First-principles data

Compound, System, Method, Remark, ALD window upper limit (scan range 50–400 °C) [°C]
Ir(MeCp)(COD)/O3 process for thermal ALD of Ir on Ir(211), "doses: 10 Pa for 2 s then 100 Pa for 10 s, with 5 s purges, cod: 1,5-cyclooctadiene", a mean-field microkinetic model on r²SCAN+rVV10//rev-vdW-DF2 (worse than guessing on published processes), "this model missed its lab check; every site acts as a step edge in the model; the precursor already loosens a ligand as it lands; the model has no sink for the precursor's carbon, so any that stays limits growth; no sign that the precursor is stable; saturation is unsure, as dense layers rebuild the surface; the window has gaps", 400